Relaxed structures from a DFT study of CH3CH2I adsorbed on Rh(111) precovered with 9.9 F per nm²

They can include metastable forms and reference structures, such as a clean host or a free molecule. Learned potentials proposed many of the starting structures, and made any amorphous part.

A slab (C2F10H5IRh64), relaxed in rev-vdW-DF2 with the first 32 atoms held:
82
Lattice="10.7803 0 0 -5.3901 9.336 0 0 0 25" pbc="T T F"
Rh 0 1.556 6
Rh 2.695 1.556 6
Rh 5.39 1.556 6
Rh 8.085 1.556 6
Rh -1.347 3.89 6
Rh 1.347 3.89 6
Rh 4.043 3.89 6
Rh 6.738 3.89 6
Rh -2.695 6.224 6
Rh 0 6.224 6
Rh 2.695 6.224 6
Rh 5.39 6.224 6
Rh -4.043 8.558 6
Rh -1.348 8.558 6
Rh 1.348 8.558 6
Rh 4.043 8.558 6
Rh 1.347 0.778 8.2
Rh 4.043 0.778 8.2
Rh 6.738 0.778 8.2
Rh 9.433 0.778 8.2
Rh 0 3.112 8.2
Rh 2.695 3.112 8.2
Rh 5.39 3.112 8.2
Rh 8.085 3.112 8.2
Rh -1.347 5.446 8.2
Rh 1.347 5.446 8.2
Rh 4.043 5.446 8.2
Rh 6.738 5.446 8.2
Rh -2.695 7.78 8.2
Rh 0 7.78 8.2
Rh 2.695 7.78 8.2
Rh 5.39 7.78 8.2
Rh 4.041 2.338 10.338
Rh 9.428 2.327 10.332
Rh 2.685 0.008 10.384
Rh 5.394 0.026 10.389
Rh 8.09 0.02 10.415
Rh 10.777 0.001 10.413
Rh 1.362 2.325 10.363
Rh 6.72 2.331 10.357
Rh -0.005 4.663 10.383
Rh 2.704 4.677 10.372
Rh 5.384 4.678 10.419
Rh 8.076 4.672 10.409
Rh -4.046 7.015 10.421
Rh -1.342 7.017 10.42
Rh 1.348 7.039 10.357
Rh 4.03 7.025 10.422
Rh 2.682 1.54 12.53
Rh -0.004 1.563 12.518
Rh 5.408 1.556 12.528
Rh 8.088 1.566 12.518
Rh -1.338 3.908 12.517
Rh 1.343 3.899 12.47
Rh 4.027 3.941 12.52
Rh 6.736 3.929 12.52
Rh 0.01 6.258 12.524
Rh 2.673 6.265 12.534
Rh -1.345 8.545 12.526
Rh 1.347 8.587 12.544
Rh -2.665 6.229 12.558
Rh 5.372 6.242 12.624
Rh -4.048 8.572 12.553
Rh 4.04 8.591 12.566
F 3.991 0.521 14.123
F -0.036 2.882 14.128
F 8.088 2.932 14.109
F 5.441 3.017 14.105
F 2.712 3.175 14.096
F 1.299 5.86 14.161
F -3.943 8.853 14.449
F -2.486 6.099 14.49
F 1.224 8.662 14.459
F 4.012 8.909 14.465
I 5.476 6.102 15.239
H 2.921 6.985 15.402
H 2.696 4.492 15.996
C 3.511 6.499 16.184
C 2.914 5.245 16.763
H 3.815 7.25 16.924
H 1.955 5.528 17.231
H 3.55 4.796 17.538

A slab (C2F10H5IRh64), relaxed in rev-vdW-DF2 with the first 32 atoms held:
82
Lattice="10.7803 0 0 -5.3901 9.336 0 0 0 25" pbc="T T F"
Rh 0 1.556 6
Rh 2.695 1.556 6
Rh 5.39 1.556 6
Rh 8.085 1.556 6
Rh -1.347 3.89 6
Rh 1.347 3.89 6
Rh 4.043 3.89 6
Rh 6.738 3.89 6
Rh -2.695 6.224 6
Rh 0 6.224 6
Rh 2.695 6.224 6
Rh 5.39 6.224 6
Rh -4.043 8.558 6
Rh -1.348 8.558 6
Rh 1.348 8.558 6
Rh 4.043 8.558 6
Rh 1.347 0.778 8.2
Rh 4.043 0.778 8.2
Rh 6.738 0.778 8.2
Rh 9.433 0.778 8.2
Rh 0 3.112 8.2
Rh 2.695 3.112 8.2
Rh 5.39 3.112 8.2
Rh 8.085 3.112 8.2
Rh -1.347 5.446 8.2
Rh 1.347 5.446 8.2
Rh 4.043 5.446 8.2
Rh 6.738 5.446 8.2
Rh -2.695 7.78 8.2
Rh 0 7.78 8.2
Rh 2.695 7.78 8.2
Rh 5.39 7.78 8.2
Rh -1.347 2.334 10.341
Rh 8.082 4.671 10.339
Rh 0.006 0.015 10.38
Rh 8.069 0.01 10.374
Rh 1.353 2.343 10.389
Rh 4.045 2.345 10.353
Rh 6.753 2.342 10.405
Rh -0.019 4.655 10.395
Rh 2.669 4.657 10.41
Rh 5.392 4.659 10.396
Rh -1.355 6.994 10.42
Rh 1.331 6.976 10.414
Rh 4.03 7 10.423
Rh 6.737 6.989 10.412
Rh -2.696 9.333 10.367
Rh 0.002 9.33 10.351
Rh 2.718 1.55 12.54
Rh 8.056 1.513 12.538
Rh 0.036 1.555 12.511
Rh 5.393 1.561 12.489
Rh -1.371 3.872 12.492
Rh 4.045 3.858 12.536
Rh 6.71 3.862 12.531
Rh -4.056 8.566 12.53
Rh 1.317 8.565 12.529
Rh 4.036 8.596 12.513
Rh 1.35 3.813 12.574
Rh -2.686 6.261 12.56
Rh -0.041 6.259 12.565
Rh 2.717 6.26 12.568
Rh 5.344 6.275 12.561
Rh -1.351 8.582 12.555
F 8.221 3.2 14.129
F 1.37 5.439 14.072
F 6.648 5.436 14.082
F 9.082 0.493 14.165
F 0.532 2.652 14.229
F -1.356 6.16 14.233
F 4.021 6.588 14.208
F 3.984 3.814 14.471
F 1.253 8.42 14.464
F -4.208 8.514 14.48
I 3.551 0.496 14.893
H 5.689 2.2 14.913
C 5.375 1.51 15.71
H 6.063 0.662 15.801
H 4.268 3.025 16.797
C 4.993 2.221 16.979
H 5.913 2.684 17.376
H 4.609 1.533 17.745

A slab (C2F10H5IRh64), relaxed in rev-vdW-DF2 with the first 32 atoms held:
82
Lattice="10.7803 0 0 -5.3901 9.336 0 0 0 25" pbc="T T F"
Rh 0 1.556 6
Rh 2.695 1.556 6
Rh 5.39 1.556 6
Rh 8.085 1.556 6
Rh -1.347 3.89 6
Rh 1.347 3.89 6
Rh 4.043 3.89 6
Rh 6.738 3.89 6
Rh -2.695 6.224 6
Rh 0 6.224 6
Rh 2.695 6.224 6
Rh 5.39 6.224 6
Rh -4.043 8.558 6
Rh -1.348 8.558 6
Rh 1.348 8.558 6
Rh 4.043 8.558 6
Rh 1.347 0.778 8.2
Rh 4.043 0.778 8.2
Rh 6.738 0.778 8.2
Rh 9.433 0.778 8.2
Rh 0 3.112 8.2
Rh 2.695 3.112 8.2
Rh 5.39 3.112 8.2
Rh 8.085 3.112 8.2
Rh -1.347 5.446 8.2
Rh 1.347 5.446 8.2
Rh 4.043 5.446 8.2
Rh 6.738 5.446 8.2
Rh -2.695 7.78 8.2
Rh 0 7.78 8.2
Rh 2.695 7.78 8.2
Rh 5.39 7.78 8.2
Rh 2.692 4.671 10.342
Rh 2.7 0.005 10.355
Rh 10.769 0.016 10.386
Rh 1.356 2.341 10.402
Rh 4.055 2.319 10.4
Rh 6.718 2.337 10.389
Rh 9.417 2.316 10.385
Rh -2.692 4.668 10.409
Rh 0.004 4.658 10.367
Rh 5.383 4.669 10.381
Rh -1.331 7.01 10.411
Rh 1.366 7.003 10.386
Rh 4.041 7.019 10.361
Rh 6.727 7.014 10.42
Rh 0.014 9.323 10.377
Rh 2.684 9.331 10.391
Rh 2.698 1.534 12.502
Rh 8.06 1.561 12.527
Rh -1.373 3.866 12.533
Rh 1.319 3.919 12.539
Rh 4.046 3.885 12.504
Rh 6.718 3.943 12.537
Rh -0.006 6.21 12.523
Rh 2.723 6.248 12.514
Rh 5.378 6.249 12.53
Rh -1.34 8.52 12.533
Rh 1.344 8.508 12.539
Rh -4.054 8.554 12.52
Rh 4.039 8.567 12.541
Rh -0.073 1.559 12.568
Rh 5.443 1.583 12.594
Rh -2.697 6.226 12.573
F 4.119 0.63 14.116
F 2.791 3.247 14.106
F 1.289 0.478 14.164
F 6.908 1.525 14.202
F -0.73 2.83 14.222
F 0.734 5.308 14.213
F 4.079 5.898 14.164
F 1.162 8.189 14.424
F 6.502 4.138 14.456
F 4.08 8.69 14.458
I -2.252 6.638 15.123
H 5.927 7.428 15.153
C 6.562 7.228 16.022
H 5.857 5.215 16.386
H -3.939 8.171 16.505
C 6.05 6.148 16.929
H 5.085 6.509 17.329
H 6.718 5.954 17.779

A slab (C2F10H5IRh64), relaxed in rev-vdW-DF2 with the first 32 atoms held:
82
Lattice="10.7803 0 0 -5.3901 9.336 0 0 0 25" pbc="T T F"
Rh 0 1.556 6
Rh 2.695 1.556 6
Rh 5.39 1.556 6
Rh 8.085 1.556 6
Rh -1.347 3.89 6
Rh 1.347 3.89 6
Rh 4.043 3.89 6
Rh 6.738 3.89 6
Rh -2.695 6.224 6
Rh 0 6.224 6
Rh 2.695 6.224 6
Rh 5.39 6.224 6
Rh -4.043 8.558 6
Rh -1.348 8.558 6
Rh 1.348 8.558 6
Rh 4.043 8.558 6
Rh 1.347 0.778 8.2
Rh 4.043 0.778 8.2
Rh 6.738 0.778 8.2
Rh 9.433 0.778 8.2
Rh 0 3.112 8.2
Rh 2.695 3.112 8.2
Rh 5.39 3.112 8.2
Rh 8.085 3.112 8.2
Rh -1.347 5.446 8.2
Rh 1.347 5.446 8.2
Rh 4.043 5.446 8.2
Rh 6.738 5.446 8.2
Rh -2.695 7.78 8.2
Rh 0 7.78 8.2
Rh 2.695 7.78 8.2
Rh 5.39 7.78 8.2
Rh 8.074 0.006 10.333
Rh 5.398 4.673 10.329
Rh 1.319 2.317 10.386
Rh 4.052 2.331 10.386
Rh 9.412 2.335 10.38
Rh 6.752 2.35 10.402
Rh -0.012 4.67 10.399
Rh 2.701 4.673 10.39
Rh 8.082 4.665 10.389
Rh -1.361 6.996 10.429
Rh 1.338 7.005 10.411
Rh 4.044 7.017 10.357
Rh 6.73 6.998 10.398
Rh -2.707 9.321 10.404
Rh -0.009 9.334 10.415
Rh 5.376 9.321 10.38
Rh -0.001 1.55 12.506
Rh 5.338 1.542 12.519
Rh 8.088 1.583 12.533
Rh -1.338 3.887 12.546
Rh 4.034 3.882 12.479
Rh -2.691 6.228 12.547
Rh 2.67 6.195 12.511
Rh 5.377 6.24 12.502
Rh 1.306 8.537 12.532
Rh 4.05 8.542 12.507
Rh 2.656 1.544 12.561
Rh 1.328 3.868 12.561
Rh 6.766 3.914 12.555
Rh -0.002 6.201 12.565
Rh -4.057 8.547 12.555
Rh -1.382 8.554 12.574
F 6.714 0.788 14.082
F 9.558 0.941 14.115
F 5.322 3.077 14.117
F 4.139 5.535 14.115
F 2.695 7.785 14.078
F 7.159 5.409 14.183
F -1.378 3.733 14.472
F 0.173 6.177 14.475
F -4.287 8.51 14.477
F -1.353 8.765 14.482
I 2.227 2.841 14.878
H 0.638 0.851 15.724
H -0.262 2.437 15.792
C 0.623 1.877 16.114
C 1.013 2.031 17.557
H 1.953 1.518 17.801
H 1.07 3.081 17.873
H 0.214 1.552 18.148

A slab (C2F10H5IRh64), relaxed in rev-vdW-DF2 with the first 32 atoms held:
82
Lattice="10.7803 0 0 -5.3901 9.336 0 0 0 25" pbc="T T F"
Rh 0 1.556 6
Rh 2.695 1.556 6
Rh 5.39 1.556 6
Rh 8.085 1.556 6
Rh -1.347 3.89 6
Rh 1.347 3.89 6
Rh 4.043 3.89 6
Rh 6.738 3.89 6
Rh -2.695 6.224 6
Rh 0 6.224 6
Rh 2.695 6.224 6
Rh 5.39 6.224 6
Rh -4.043 8.558 6
Rh -1.348 8.558 6
Rh 1.348 8.558 6
Rh 4.043 8.558 6
Rh 1.347 0.778 8.2
Rh 4.043 0.778 8.2
Rh 6.738 0.778 8.2
Rh 9.433 0.778 8.2
Rh 0 3.112 8.2
Rh 2.695 3.112 8.2
Rh 5.39 3.112 8.2
Rh 8.085 3.112 8.2
Rh -1.347 5.446 8.2
Rh 1.347 5.446 8.2
Rh 4.043 5.446 8.2
Rh 6.738 5.446 8.2
Rh -2.695 7.78 8.2
Rh 0 7.78 8.2
Rh 2.695 7.78 8.2
Rh 5.39 7.78 8.2
Rh 6.728 2.329 10.333
Rh -1.346 7.013 10.337
Rh 2.714 0.007 10.383
Rh 5.369 0.009 10.417
Rh 1.337 2.334 10.411
Rh 4.025 2.334 10.359
Rh 9.422 2.335 10.397
Rh 0 4.679 10.408
Rh 2.7 4.662 10.424
Rh 5.39 4.665 10.386
Rh 8.077 4.676 10.35
Rh -4.03 6.985 10.38
Rh 1.339 7.012 10.42
Rh 4.052 6.997 10.425
Rh -5.361 9.317 10.368
Rh 2.69 9.328 10.39
Rh 0.013 1.521 12.539
Rh 8.092 1.526 12.509
Rh 5.363 1.581 12.516
Rh -1.328 3.862 12.517
Rh 4.037 3.878 12.535
Rh 6.747 3.901 12.489
Rh -2.707 6.209 12.502
Rh 0.027 6.221 12.525
Rh 4.114 8.547 12.546
Rh -4.037 8.551 12.5
Rh 1.404 8.574 12.54
Rh 2.68 1.571 12.551
Rh 1.336 3.882 12.557
Rh 2.73 6.215 12.607
Rh 5.407 6.206 12.559
Rh -1.378 8.603 12.56
F 7.994 3.185 14.09
F -1.413 5.51 14.078
F -0.046 7.86 14.11
F -2.87 8.107 14.145
F 10.145 0.433 14.213
F 7.273 0.457 14.205
F 5.064 2.936 14.153
F 2.688 1.547 14.469
F 1.003 3.83 14.467
F 5.741 6.092 14.47
I 2.62 6.558 15.197
H 2.953 3.921 15.536
H 4.528 4.794 15.824
C 3.47 4.713 16.088
C 3.174 4.72 17.565
H 2.096 4.702 17.774
H 3.608 3.795 17.981
H 3.637 5.568 18.087
